First-principles data

[r²SCAN] 4H-carborundum, nearest-neighbor N_{C}–v_{C} pair, 4H polytype, charge -1, on the C site with 4 Si at 1.89 Å and the C site with 4 Si at 1.88 to 1.90 Å (remark: such values missed their lab check): initial-state C 1s binding-energy shift from the perfect crystal (one atom 4.7 Å from the defect's centre) = -0.13 eV
[HSE06 on r2SCAN geometries] amorphous In-Ga-O with In:Ga = 1:2, O atom (of those within 4 Å) whose 1s level changes most at an O vacancy (charge +2) (remark: such values missed their lab check; a learned potential made the glass; some sites include a lasting rearrangement of the glass): size of the quadrupole coupling C_Q of ¹⁷O (mean over 8 sites) = 4.53 MHz, size of the quadrupole coupling C_Q of ¹⁷O (lowest of 8 sites) = 0.49 MHz, size of the quadrupole coupling C_Q of ¹⁷O (highest of 8 sites) = 6.92 MHz, scatter (1σ) of the size of the quadrupole coupling C_Q of ¹⁷O (over 8 sites) = 2.39 MHz, size of the quadrupole coupling C_Q of ¹⁷O (mean over the 3 sites where it's bonded to 2 In and 2 Ga) = 1.89 MHz, size of the quadrupole coupling C_Q of ¹⁷O (mean over the 3 sites where it's bonded to 1 In and 2 Ga) = 5.86 MHz
[rev-vdW-DF2//r2SCAN+rVV10] HfF4(100), reaction HfBr2* + F* + HBr(g) → HfBr3* + HF(g) at a top Hf atom (originally bonded to 6 F), 1.52 nm² cell (remark: not checked against measurements; a state may be metastable): reaction energy of the ligand's uptake = 0.67 eV
[PBEsol + Boltzmann transport with a constant mean free path] Pt8In2As (P4/mmm), r2SCAN structure (remark: the same calculation in r2SCAN missed its lab check): ordinary weak-field Hall coefficient at 295 K (negative if electron-like) (field along a) = 6.30 ×10⁻¹⁰ m³/C, ordinary weak-field Hall coefficient at 295 K (negative if electron-like) (field along c) = 9.68 ×10⁻¹⁰ m³/C, ordinary weak-field Hall coefficient at 295 K (negative if electron-like) (averaged over directions) = 7.43 ×10⁻¹⁰ m³/C